- Cu₂BeSnTe₄ (No. 82): GW (G0W0 from HSE06) calculated least direct gap 1.21 eV, calculated band gap with spin-orbit coupling 0.85 eV, calculated least direct gap with spin-orbit coupling 1.02 eV
- CuHg₂GaSe₄ (No. 121): GW (G0W0 from HSE06) calculated least direct gap 0.65 eV
- RbAg₂SbS₄ (No. 154), on the r2SCAN+rVV10 structure: evGW0 calculated least direct gap 2.44 eV
- Ti₂Ni₂GaSb (No. 122): GW (G0W0 from r²SCAN) calculated least direct gap 0.70 eV, calculated band gap with spin-orbit coupling 0.69 eV, calculated least direct gap with spin-orbit coupling 0.69 eV
- Cs₂BiF₆ (No. 225): r²SCAN calculated least direct gap 0.74 eV, calculated band gap with spin-orbit coupling 0.56 eV
- Cs₂AgSbCl₆ double perovskite (No. 225), on the r2SCAN+rVV10 structure: G0W0 from r²SCAN calculated least direct gap 3.98 eV
- NaBr2Cl6 (C2/c): HSE06 calculated least direct gap 0.67 eV
- SmCuS₂ (No. 14): GW (G0W0 from r²SCAN) (remark: 4f levels left out) calculated least direct gap 2.20 eV